Q: What does r²SCAN+rVV10 give for the band of the bend of OH bonded to Hf and Si (one mode per cell) at the reacting site after the step O-HfI3* + H2O → O-HfI2(OH)* + HI (earlier: HfI4 binds at O-H and loses I as HI) on (101)-oriented alpha-cristobalite SiO2 with 4.9 Q3 Si-OH surface sites per nm² (simulation cell of 1.6 nm²) (remark: such values missed their lab check in r2SCAN+rVV10; the product may have lower forms)?
A: The harmonic wavenumber is 1170 cm-1 and the harmonic wavenumber with D in place of H is 887 cm-1.

Q: What does r²SCAN+rVV10 give for the band of the rock of CH3 bonded to Si (the highest in wavenumber of 3 such; 3 modes per cell) at the reacting site after the step O-H* + SiMe3(NMe2) → O-SiMe3* + HNMe2 on Si(111) slab bearing a single chemisorbed OH on every top-layer atom (simulation cell of 1.2 nm²) (remark: an idealized termination; the product may have lower forms)?
A: The harmonic wavenumber (intensity-weighted mean) is 858 cm-1 and the harmonic wavenumber with D in place of H is 740 cm-1.